DFT results

ScInP2O8 [I-4m2] | DFT (r2SCAN) (remark: without LO-TO splitting) | highest optical phonon frequency at Γ 1080 cm^-1
Cr2PbK2O8 [R-3m] | DFT (r2SCAN) (remark: has imaginary modes; without LO-TO splitting) | highest optical phonon frequency at Γ 967 cm^-1
MnSrBaSe3 [Cmcm] | r2SCAN+rVV10 (remark: has imaginary modes; without LO-TO splitting) | highest optical phonon frequency at Γ 242 cm^-1
magnesium hexafluorostannate (MgSnF6) [R-3] | DFT (r2SCAN) (remark: without LO-TO splitting) | highest optical phonon frequency at Γ 627 cm^-1
Ca2TiTaO6 [C2/m] | r2SCAN+U (remark: without LO-TO splitting) | highest optical phonon frequency at Γ 812 cm^-1
WZn2AgO6 [P1] | DFT (r2SCAN) (remark: without LO-TO splitting) | highest optical phonon frequency at Γ 873 cm^-1
Bi4Pd4Zr3 [I-42m] | DFT (r2SCAN) (remark: without LO-TO splitting) | highest optical phonon frequency at Γ 194 cm^-1
SrZnOS [Cmc21] | DFT (r2SCAN) (remark: without LO-TO splitting) | highest optical phonon frequency at Γ 565 cm^-1
CoFe2P3O12 [R-3c] | r2SCAN+U (remark: without LO-TO splitting) | highest optical phonon frequency at Γ 1193 cm^-1
Zr3La4O12 [P-1] | DFT (r2SCAN) (remark: without LO-TO splitting) | highest optical phonon frequency at Γ 687 cm^-1
PtK2As2 [Cmcm] | r2SCAN+rVV10 (remark: without LO-TO splitting) | highest optical phonon frequency at Γ 290 cm^-1
SrBi6O20P4 [P-1] | DFT (r2SCAN) (remark: without LO-TO splitting) | highest optical phonon frequency at Γ 1058 cm^-1
K2VO6P [P21/c] | DFT (r2SCAN) (remark: without LO-TO splitting) | highest optical phonon frequency at Γ 1201 cm^-1
cesium zinc phosphate (CsZnPO4) [Pnma] | DFT (r2SCAN) (remark: has imaginary modes; without LO-TO splitting) | highest optical phonon frequency at Γ 1166 cm^-1
Tc2Er [P63/mmc] | DFT (r2SCAN) (remark: has imaginary modes; without LO-TO splitting) | highest optical phonon frequency at Γ 265 cm^-1
Pd3FeBi2O8 [P-1] | r2SCAN+U (remark: without LO-TO splitting) | highest optical phonon frequency at Γ 636 cm^-1
TiScO3 [R-3] | r2SCAN+U (remark: has imaginary modes; without LO-TO splitting) | highest optical phonon frequency at Γ 637 cm^-1
ZnAg4F7 [C2/m] | DFT (r2SCAN) (remark: has imaginary modes; without LO-TO splitting) | highest optical phonon frequency at Γ 614 cm^-1
Mo4InS8 [F-43m] | DFT (r2SCAN) (remark: without LO-TO splitting) | highest optical phonon frequency at Γ 457 cm^-1
BaSrNb4O12 [P4/mmm] | DFT (r2SCAN) (remark: has imaginary modes; without LO-TO splitting) | highest optical phonon frequency at Γ 916 cm^-1
thulium tantalate (TmTaO4) [P2/c] | DFT (r2SCAN) (remark: without LO-TO splitting) | highest optical phonon frequency at Γ 822 cm^-1
ZnFeO(PO4) [Cc] | r2SCAN+U (remark: without LO-TO splitting) | highest optical phonon frequency at Γ 1068 cm^-1
K2Zn3Se4O12 [C2/c] | DFT (r2SCAN) (remark: without LO-TO splitting) | highest optical phonon frequency at Γ 825 cm^-1
MnYBaTe4 [P21/m] | r2SCAN+rVV10 (remark: has imaginary modes; without LO-TO splitting) | highest optical phonon frequency at Γ 237 cm^-1